Calculations on Ag1 Al1 Na1 S4 Tl1 (I-4, #82) with LMBJ yield a directional harmonic mean hole mass ⟨1/m_h*⟩⁻¹ of 1.853 m_0.
Calculations on Cd2 Ge3 O8 (C2/m, #12) (-2.4% uniaxial strain parallel to [100]) with r2SCAN (remark: doubtful) yield a directional harmonic mean hole mass ⟨1/m_h*⟩⁻¹ of 1.825 m_0.
With rev-vdW-DF2, we obtain for S4 Se2 Sn2 Zr1 (Cm, #8) (remark: doubtful: the gap is so narrow that the bands may be inverted) a directional harmonic mean hole mass ⟨1/m_h*⟩⁻¹ of 0.434 m_0.
Calculations on Al1 As1 Co2 Ta2 (Ama2, #40) with r2SCAN yield a directional harmonic mean hole mass ⟨1/m_h*⟩⁻¹ of 0.551 m_0 and a total energy with respect to the I-42d-ordered phase of 7.137 meV/atom.